## C15 Co2Ti in Fd-3m, Ce_Ti, 1 out of 8
HSE06 results
electronic density of states near the Fermi level (within about 0.4 eV): 0.871 states/eV per atom

## MgRhSi2 in Cmcm, neutral N interstitial, 32-atom cell, from the pure elements
HSE06 results
remark: doubtful: it includes the strain energy of another functional's geometry
energy of formation: -0.18 eV

## Sn3HfS2Se6 in P2/m, Cl_S, 1 out of 4
r2SCAN+D3(BJ) results
substitution energy: -0.60 eV

## CuPt2Y in P4/mmm
SG4 results
electronic density of states near the Fermi level (within about 0.4 eV): 0.171 states/eV per atom

## SnIn2CuAu2 in P-4m2, Cd_In (4-fold site), 1 out of 8
r2SCAN+SOC results
remark: doubtful: it includes the strain energy of another functional's geometry
substitution energy: 0.33 eV

## (010) PtRhGe2 surface in Pmn2_1, 16.6 Å slab
HSE06 results
calculated energy band gap: 0.00 eV

## WTa2ZrC4 in R3m
HSE03 results
electronic density of states near the Fermi level (within about 0.2 eV): 0.276 states/eV per atom

## WMoIrAg in Pmm2, (010) surface, 6.7 Å film
v2-sregTM results
vacuum work function: 5.00 eV

## (110) Al4CuCo3 surface in P4/mmm, 6.0 Å slab
HSE06 results
remark: doubtful: it includes the strain energy of another functional's geometry
γ_surf: 2.20 J m-2

## MnCsAs in P4/nmm, Mn_As^{0}, 24-atom supercell, referenced to the pure elements
LDA results
remark: doubtful: it includes the strain energy of another functional's geometry
energy of formation: 4.68 eV

## VHf3Te8 in R-3m, two-dimensional crystal, 2 layers thick
GAM results
vacuum work function: 4.77 eV

## (100) WU2 surface in I4/mmm, 6.8 Å slab
r2SCAN results
γ_surf: 2.20 J m-2

## Ti2Nb3Ge3 in P63/mcm, Sc substituting for Ti, 1 in 8
HSE06 results
remark: doubtful: the cells may differ in a second way, such as a distortion that only some of them made, so their differences needn't come from the stated change
electronic density of states near the Fermi level (within about 0.4 eV): 0.538 states/eV per atom

## Sr5Si2Bi in I4/mcm, V_Si^{0}, 32-atom supercell, referenced to the pure elements
LDA results
remark: doubtful: it includes the strain energy of another functional's geometry
energy of formation: 2.29 eV

## (010) Al4Cu3Ag2Ti surface in Cm, 4.1 Å slab
HSE06 results
calculated energy band gap: 0.00 eV

## SrCuS2 in Cmcm, (001) surface, 4.5 Å film
PBEsol results
calculated energy band gap: 0.37 eV

## (11-20) Al2Cu2Pt surface in P3m1, 6.1 Å slab
HISS+SOC results
vacuum work function: 4.67 eV

## PdGeTe in P2_13, V_Pd^{0}, 24-atom supercell, referenced to the pure elements
HSE06 results
remark: doubtful: it includes the strain energy of another functional's geometry
energy of formation: 2.30 eV

## MnTiSc2Si2 in P-4m2
LDA results
electronic density of states near the Fermi level (within about 0.2 eV): 1.001 states/eV per atom
spin polarisation of the electronic states near the Fermi level: -11.92 %
max. atomic spin moment m_s: 0.755 μ_B

## Cd3HgS3Se in Cm, (010) surface, 8.4 Å film
r2SCAN results
γ_surf: 0.33 J m-2

## AlB2N2P in I-4m2
optB88-vdW results
bulk modulus: 208 GPa

## LN-type TiZnO3, W_Ti, 1 out of 8
r2SCAN-L results
calculated max. energy gap near E_F: 2.266 eV
calculated gap between the highest occupied and lowest unoccupied levels: 0.000 eV
experiment: undoped TiZnO3 (R-3): band gap = 3.1 eV

## (110) ZnCaBa surface in P4/mmm, 10.9 Å slab
HSE06 results
remark: doubtful: it includes the strain energy of another functional's geometry
γ_surf: 0.41 J m-2

## (110) Pd2Sc3Mg surface in P4/mmm, 9.5 Å slab
r2SCAN+D3(BJ)-ATM results
vacuum work function: 3.64 eV